formula	symmetry	method	mean linear thermal expansion at 300 K in the full quasi-harmonic approximation by HSE06 [10⁻⁶/K]	measured
Al2PSb	#115	fully quasi-harmonic phonons in HSE06 (with r2SCAN's k-mesh correction)	4.1	-
Fe2TiSi	Fm-3m	fully quasi-harmonic phonons in HSE06 (with r2SCAN's k-mesh correction)	6.2	-
LaNi2P2	#139	fully quasi-harmonic phonons in HSE06 (with r2SCAN's k-mesh correction)	15.1	-
coesite (silicon(IV) oxide)	-	fully quasi-harmonic phonons in HSE06 (with r2SCAN's k-mesh correction)	0.1	SiO2 (amorphous): linear thermal expansion coefficient = 0.5 10⁻⁶/K (298 K)